Simulation summary

With r²SCAN, we obtain for monoclinic Pb4O(BO3)(PO4) in P2_1/c, #14 an electron density of states mass of 1.1 m_e, an effective density of conduction states at 300 K of 2.9e+19 per cm³, a distance to the next conduction band of 0.24 eV, a hole mass of 4.7 m_e, a hole density of states mass of 6.2 m_e and an effective density of valence states at 300 K of 3.8e+20 per cm³.
With r²SCAN+rVV10, we obtain for monoclinic RbTl3Br6 in P2_1/c, #14 an electron density of states mass of 6.4 m_e, an effective density of conduction states at 300 K of 4e+20 per cm³, a distance to the next conduction band of 0.00 eV, a hole mass of 2.5 m_e, a hole density of states mass of 4.2 m_e and an effective density of valence states at 300 K of 2.2e+20 per cm³.
Calculations on orthorhombic TlScP2S6 in Fdd2, #43 with r²SCAN+rVV10 yield an electron density of states mass of 8.4 m_e, an effective density of conduction states at 300 K of 6.1e+20 per cm³, a distance to the next conduction band of 0.00 eV, a hole mass of 2.3 m_e, a hole density of states mass of 4.5 m_e and an effective density of valence states at 300 K of 2.4e+20 per cm³.
Calculations on KNpSnCl6 in P-31c with r²SCAN+rVV10 yield an electron density of states mass of 18 m_e, an effective density of conduction states at 300 K of 1.9e+21 per cm³, a distance to the next conduction band of its spin of 0.00 eV, a distance to the conduction bottom of the other spin of 0.72 eV, a hole density of states mass of 15 m_e and an effective density of valence states at 300 K of 1.4e+21 per cm³.
With r²SCAN, we obtain for orthorhombic Cs3Pt2O4 in Cmcm, #63 an electron density of states mass of 15 m_e, an effective density of conduction states at 300 K of 1.5e+21 per cm³, a distance to the next conduction band of its spin of 0.00 eV, a hole mass of 6.6 m_e, a hole density of states mass of 6.4 m_e and an effective density of valence states at 300 K of 4e+20 per cm³.
Calculations on tetragonal Fr4VS4 in P4_2/nmc, #137 with r²SCAN+rVV10 yield an electron density of states mass of 2.8 m_e, an effective density of conduction states at 300 K of 1.1e+20 per cm³, a distance to the next conduction band of its spin of 0.00 eV, a distance to the conduction bottom of the other spin of 0.75 eV, a hole mass of 3.9 m_e and a hole density of states mass of 2.3 m_e.
With r²SCAN+rVV10, we obtain for C18H24I2 in P-1 an electron density of states mass of 3.9 m_e, an effective density of conduction states at 300 K of 1.9e+20 per cm³, a distance to the next conduction band of 0.55 eV, a hole mass of 4.5 m_e, a hole density of states mass of 5.9 m_e and an effective density of valence states at 300 K of 3.6e+20 per cm³.
With r²SCAN, we obtain for cubic KCaRhH6 in F-43m, #216 an electron density of states mass of 1.2 m_e, an effective density of conduction states at 300 K of 3.4e+19 per cm³, a distance to the next conduction band of 2.17 eV, a hole mass of 48 m_e and a distance to the next valence band of 0.00 eV.